Calculated properties

DFT (PBEsol) run on MgFe2O3, (001) film, about 13 Å thick, with Co for the outermost Fe finished: magnetic moment per atom = 1.1 μB per atom
DFT-LDA run on GdN (Fm-3m) finished: lattice constant a = 4.888 Å, density ρ = 9.743 g/cm³, ⟨dNN⟩ = 2.444 Å, shortest interatomic distance = 2.444 Å [experiment: a = 4.999 Å, density 9.1 g/cm³ (NaCl type)]
DFT-LDA run on rhombohedral NiAl (R3̄m, No. 166), neutral aluminum-site vacancy (VAl), +1.6% biaxial strain in the (0001) plane (cubic {111}), 32-atom supercell finished: near-Fermi-level density of states (DOS, window half-width ≈ 0.4 eV) = 0.542 states/eV per atom
revPBE run on MoTe2, sheet finished: workfunction = 4.4 eV
PET-OMat-S (machine-learned potential) run on orthorhombic ordered Hf₀.₂₅Ti₀.₇₅O₂ (Immm, No. 71), tantalum dopant on a titanium site (TaTi) (site 2 of 2), 1-in-9 replacement finished: energy of substitution = 0.2 eV
WC run on KF (Fm-3m), (001) surface, 5.4 Å film (remark: doubtful: the pseudopotential, basis or grid may have caused an error) finished: theoretical minimum vertical band gap = 5.358 eV [experiment: bulk KF (rock salt, Fm-3m): band gap 10.8 eV (mostly low-temperature values)]
DFT (PBE) run on monoclinic GaAl₂N₂As(100) surface (P2₁, No. 4), 15.5 Å slab finished: ⟨dNN⟩ = 2.004 Å, film thickness measured between the outermost atomic centers = 14.73 Å, shortest interatomic distance = 1.823 Å
DFT (PBE) run on rhombohedral ordered Al₀.₈Ga₀.₂As₀.₆Sb₀.₄ (R3m, No. 160) finished: energy relative to the composition-weighted average of Ga₅As₃Sb₂ and Al₅As₃Sb₂ in their R3m forms = 11.23 meV per atom
DFT (PBEsol) run on orthorhombic ordered Cd₀.₄Hg₀.₆Se₀.₂Te₀.₈ (Imm2, No. 44) finished: GH = 13.89 GPa, E_Hill = 37.63 GPa, Poisson's ratio νH in the Hill approximation = 0.354, longitudinal sound velocity vl (polycrystalline) = 2.953 km s⁻¹, S-wave velocity of the polycrystalline material = 1.402 km s⁻¹, Debye temperature from elastic constants = 146.0 K
HSE06 hybrid DFT run on GeCrTe3 (R-3), sheet, 2 layers finished: theoretical band gap = 0.9 eV [experiment: bulk GeCrTe3 (R-3): band gap 0.6 eV (indirect, approximate)]
PBE+D3(BJ) run on monoclinic TiSnSe₄ (P2/m, No. 10) finished: mean atomic volume = 23 Å³/atom
DFT (PBEsol) run on orthorhombic ordered NiSi₀.₅Ge₀.₅(010) surface (Pmc2₁, No. 26), 5.7 Å slab finished: ⟨dNN⟩ = 2.261 Å, film thickness measured between the outermost atomic centers = 4.222 Å, shortest interatomic distance = 2.217 Å